DFT results

Compound & Symmetry & Case & Functional & Remark & Result \\
\hline
a-InGaZnO (In:Ga:Zn = 1:4:1) & - & Ga atom (bonded to 5 O; 2.70 Å from the defect) at an O vacancy holding two H (charge +2; as one H on metal and a hydroxyl; the missing O was bonded to 1 In and 2 Ga; nearest metals Ga at 1.6 Å, Ga at 2.0 Å, In at 2.6 Å, Ga at 3.2 Å and Ga at 3.3 Å) & r2SCAN meta-GGA & not checked against measurements; a learned potential made the glass; without the cell's charged background, about 0.2 eV higher per unit of positive charge; with the core hole its sign may differ & initial-state contribution to the Ga 1s binding energy shift from the average over Ga atoms in the defect-free film -0.07 eV; initial-state chemical shift of the Ga 1s XPS binding energy from the same atom's defect-free value 0.35 eV \\
amorphous SiO$_2$ surface with an OH density of 4.1 nm⁻² & - & reaction [C4H10O2Si]H* + Hf(NMe2)4 → [C4H10O2Si]Hf(NMe2)3* + HNMe2 (Hf(NMe2)4 = tetrakis(dimethylamido)hafnium) at a full inhibitor layer of butyltrihydroxysilane (bound by Si(nBu)(OH)3 + H* → SiC4H11O2* + H2O; 2.8 per nm²), in-plane cell area 1.45 nm² & HSE06-D3(BJ)//r²SCAN+rVV10 & not checked against measurements; one patch of a glass that a learned potential made; the slab has a lower form & ΔE, separated reactants → adsorbed products -1.90 eV; net reaction energy with reactants and products at infinite separation -1.33 eV \\
low-density non-crystalline InGaZnO$_4$ (mass density 4.75 g/cm³) & - & O atom (neighbours Ga at 1.84 Å (which has 4 O), Ga at 1.90 Å (4 O), In at 2.11 Å (4 O); 2.3 Å from the defect) at an O vacancy (charge +2; the missing O was bonded to 1 In and 2 Ga; nearest metals In at 2.5 Å, Ga at 2.6 Å, Ga at 2.8 Å, Zn at 3.3 Å and Zn at 3.3 Å) & r²SCAN with half a core hole & such values missed their lab check; a learned potential made the glass & defect-induced shift of the same atom's O K-edge onset -0.37 eV; shift in the center of gravity of the O K-edge absorption relative to the same atom without the defect -0.17 eV \\
ferroelectric o-phase (Pca21) Hf$_{0.5}$Zr$_{0.5}$O$_2$ (111) layer between two grounded Ru (0001) contacts & - & 6 cation planes thick, ordered alloy, hcp Ru strained to fit the film, abrupt single-domain model, polarization counted from cubic fluorite, with 1/2 O removed and 1/2 F added for each outermost cation at its top interface, polarized away from the top interface, at the interface that the polarization points toward & r²SCAN+rVV10 & not checked against measurements & distance between the film's outermost cation plane and the first electrode plane 2.79 Å; buckling Δz of the first electrode plane 0.16 Å; Q$_{Bader}$/A of the electrode's nearer half -0.81 e/nm²; average Bader charge per O atom in the film's outermost O layer -1.27 e; maximum O–cation rumpling at the film's termination (positive for O outward) 0.79 Å \\
single Ag atom on freestanding single-vacancy (SV) graphene, one C atom removed & - & - & rev-vdW-DF2 on r²SCAN+rVV10 geometries & not checked against measurements & out-of-plane migration barrier through the layer from the landing site 2.94 eV; energy barrier for passing through the monolayer from its lowest-energy site 2.86 eV \\
GaN (0001) face bearing H$_2$O on one in four first-layer Ga atoms and OH on all the others, once it has adsorbed 3.8 HCl/nm² & - & removal of one surface atom as NH3(g), 1.05 nm² slab cell & HSE06//r²SCAN+rVV10 & not checked against measurements; a rebuilt layer, which a real surface needn't reach; an upper bound; the polar slab has an unscreened field; the starting surface has a lower form & minimum removal energy over the sites sampled, any ligands coming from the surface 2.12 eV \\
gaseous SbMe2(NCO)⁻ & - & doublet, anion of: (isocyanato)dimethylantimony & ωB97X-D3(BJ) & - & energy of zero-point vibrations 2.290 eV \\
CH$_3$C(O)OOH + SiH(GeH$_3$)(SiH$_3$)$_2$ reaction yielding CH$_3$COOH + SiH(SiH$_3$)$_2$(OGeH$_3$) in water & - & 1 M undissociated species in pure water, implicit solvent only & ωB97M-V/C-PCM//B3LYP-D4 & checked against only a few measurements & reaction Gibbs energy Δ$_r$G at 25 °C -401.6 kJ mol⁻¹ \\
B20 CoSi & P213 & averaged over orientations, single crystal with fully diffuse surfaces & r²SCAN + a Boltzmann size-effect model & not checked against measurements; its bulk resistivity comes from a calculation that missed its lab check; leaves out conduction by topological surface states & electrical resistivity at T = 295 K for a square cross-section interconnect line with 5 nm width 351 micro-ohm cm; electrical resistivity at T = 295 K for a square cross-section interconnect line with 10 nm width 224 micro-ohm cm; electrical resistivity at T = 295 K for a square cross-section interconnect line with 20 nm width 153 micro-ohm cm; electrical resistivity at T = 295 K for a square cross-section interconnect line with 50 nm width 105 micro-ohm cm \\
adsorbate-free Cu (111) facet & - & surface Cu atom (bonded to 9 Cu, and to Br of the adsorbate; level with the adsorbate-free surface's top heavy atom; one of 5 alike) beside reacted SiBr4 (split into Br3Si (on Cu) and Br (on Cu)), adsorbed at a surface density of 1.14 × 10¹⁴ per cm² & r²SCAN ΔSCF on r²SCAN+rVV10 geometries & its lab check passed, but had no case like this; other products may be lower & binding energy E$_b$ of the copper 2p3/2 level with respect to the Fermi energy after calibration to one experimental line 932.62 eV; XPS chemical shift of Cu 2p3/2 from the substrate component -0.18 eV; Cu 2p3/2 BE shift from the substrate line (initial-state part only) -0.32 eV; core-hole screening contribution to the Cu 2p3/2 BE shift relative to the substrate signal 0.14 eV \\
HCl adsorbed on hydroxylated m-HfO$_2$($\bar{1}$11), 2.3 terminal + 2.3 bridging OH nm⁻² & - & molecular adsorption, coverage 0.76 nm⁻² & RPA+rSE@PBEsol//r²SCAN+rVV10 & not checked against measurements; at best metastable, as a reacted form is lower in r2SCAN+rVV10 & adsorption energy E$_{ads}$ (negative = exothermic) -0.59 eV \\
amorphous In2O3 & - & O atom (bonded to 4 In; to 3 In without the defect; 3.08 Å from the defect) at interstitial H (charge -1; as a hydroxyl; nearest metals In at 2.3 Å, In at 2.6 Å, In at 2.7 Å, In at 2.8 Å and In at 3.0 Å) & LAK on r²SCAN geometries & such values missed their lab check; a learned potential made the glass; it may ionize in a larger cell; metals trap two of the electrons, and in HSE06 such forms are almost never as stable as charge +1; includes a lasting rearrangement of the glass & ¹⁷O quadrupolar coupling constant C_Q 3.55 MHz \\
SnF$_3$(CO) + F⁺ + 2e⁻ channel in the electron ionization of gas-phase SnF$_4$(CO) & - & - & ωB97M-V//ωB97X-D3(BJ) & not checked against measurements & thermodynamic threshold (T = 0 K) 22.07 eV \\
Pb$_2$ZrTiO$_6$ & R3m & phosphorus at an interstitial site & r2SCAN meta-GGA & - & Bader charge of the P atom in charge state +5 3.29 e; Bader charge of the P atom in charge state +3 2.51 e; Bader charge of the P atom in charge state -1 0.05 e \\
InGaZnO$_4$ (space group R3m) doped with 1.4×10²¹ cm⁻³ Nb on 11.1% of the In sites & - & crystal with separate Ga and Zn layers, neutral dopants in a periodic supercell, undoped r2SCAN lattice parameters, C$_s$ site symmetry, without SOC & r2SCAN meta-GGA & the same calculation in HSE06 missed its lab check; another form is close in energy, and other methods may prefer it & calculated energy gap change due to doping, between the band edges of host character 0.025 eV \\
In- and Ta-codoped o-Hf$_{0.5}$Zr$_{0.5}$O$_2$ (Pca2₁), In at 6.25% and Ta at 6.25% of the cation sublattice & - & σ = 0, Hf$_{14}$Zr$_{14}$In$_2$Ta$_2$O$_{64}$ SQS (one configuration), homogeneous P reversal through Pbcm, O anions traversing the metal planes & DFT-LDA & the same calculation in r2SCAN+rVV10 missed its lab check; real films switch at far lower fields & homogeneous-switching coercive field from the path's steepest slope, forward 16.4 MV/cm; intrinsic coercive field for backward switching, from the steepest slope of the energy path 16.3 MV/cm \\